At the Boltzmann equation in r2SCAN+rVV10 level, GaGe$_2$As [I$\bar{4}$2d, tetragonal] shows a share of the lattice thermal conductivity that is tunnelling between modes in r2SCAN with dispersion forces at 300 K of 1.10 %, a ratio of the best direction's lattice thermal conductivity to the worst's at 300 K by the Boltzmann equation in r2SCAN of 1.12, a lattice thermal conductivity in its worst direction at 300 K by the Boltzmann equation in r2SCAN of 24.94 W/(m K), a mean width of the phonons, as a share of their frequency, in r2SCAN with dispersion forces at 300 K of 0.6 % and a mean lattice thermal conductivity at 300 K by the Boltzmann equation in r2SCAN of 27.02 W/(m K).
At the Boltzmann equation in r2SCAN+rVV10 level, AgInTeSe [I212121] shows a share of the lattice thermal conductivity that is tunnelling between modes in r2SCAN with dispersion forces at 300 K of 15.01 %, a ratio of the best direction's lattice thermal conductivity to the worst's at 300 K by the Boltzmann equation in r2SCAN of 1.25, a lattice thermal conductivity in its worst direction at 300 K by the Boltzmann equation in r2SCAN of 0.63 W/(m K), a mean width of the phonons, as a share of their frequency, in r2SCAN with dispersion forces at 300 K of 6.5 % and a mean lattice thermal conductivity at 300 K by the Boltzmann equation in r2SCAN of 0.71 W/(m K).
At the Boltzmann equation in r2SCAN+rVV10 level, chalcopyrite MgSiAs$_2$ shows a share of the lattice thermal conductivity that is tunnelling between modes in r2SCAN with dispersion forces at 300 K of 0.67 %, a ratio of the best direction's lattice thermal conductivity to the worst's at 300 K by the Boltzmann equation in r2SCAN of 1.01, a lattice thermal conductivity in its worst direction at 300 K by the Boltzmann equation in r2SCAN of 19.67 W/(m K), a mean width of the phonons, as a share of their frequency, in r2SCAN with dispersion forces at 300 K of 0.5 % and a mean lattice thermal conductivity at 300 K by the Boltzmann equation in r2SCAN of 19.72 W/(m K).
At the Boltzmann equation in r2SCAN+rVV10 level, CdLuCsTe$_3$ [Cmcm, orthorhombic] shows a share of the lattice thermal conductivity that is tunnelling between modes in r2SCAN with dispersion forces at 300 K of 6.37 %, a ratio of the best direction's lattice thermal conductivity to the worst's at 300 K by the Boltzmann equation in r2SCAN of 3.53, a lattice thermal conductivity in its worst direction at 300 K by the Boltzmann equation in r2SCAN of 0.47 W/(m K), a mean width of the phonons, as a share of their frequency, in r2SCAN with dispersion forces at 300 K of 2.0 % and a mean lattice thermal conductivity at 300 K by the Boltzmann equation in r2SCAN of 1.11 W/(m K).
According to Boltzmann equation in r2SCAN+rVV10, MnWO4 [P2/c] has a share of the lattice thermal conductivity that is tunnelling between modes in r2SCAN with dispersion forces at 300 K of 4.63 % and a mean width of the phonons, as a share of their frequency, in r2SCAN with dispersion forces at 300 K of 1.8 %.